Calculated properties

DFT (r2SCAN) run on amorphous In-Ga-Zn oxide (In:Ga:Zn = 4:1:1), In atom (bonded to 5 O; to 6 O without the defect; 2.67 Å from the defect) at an O vacancy (charge +2; the missing O was bonded to 3 In and 1 Ga; nearest metals In at 2.2 Å, Ga at 2.2 Å, In at 2.4 Å, In at 2.7 Å and Zn at 3.0 Å) (remark: such values missed their lab check, which had only other elements; a learned potential made the glass; includes a lasting rearrangement of the glass) finished: ¹¹⁵In C_Q = -217 MHz, electric-field-gradient (EFG) asymmetry η = 0.30
PBE0-D3(BJ) run on gas-phase reaction Mo(CO)5 → Mo(CO)4 + CO (remark: this method missed its lab check) finished: bond-breaking enthalpy at 298 K = 164.5 kJ mol⁻¹, ΔS of reaction at T = 298 K and p = 1 bar = 156 J/(mol K)
r2SCAN+rVV10 run on ZrO2:Y (6.25 cat%) in the monoclinic P21/c phase with compensating V_O on 1.56% of sites, clamped to the polar phase's (001) plane at -1% biaxial strain, in its own lowest orientation, one quasi-random Zr30Y2O63 cell finished: crystallographic density = 5.848 g/cm3, effective IR-active phonon frequency = 357 cm⁻¹
DFT (r2SCAN) run on α-quartz SiO2 (space group P3221), C on O's site, net spin 1 μB at charge +1 and 2 μB at charge 0, in a metastable form at charge 0 (remark: one charge is never the lowest (negative U); such values missed their lab check) finished: Franck–Condon relaxation energy in charge state +1 after a vertical transition from charge state 0 = 2.29 eV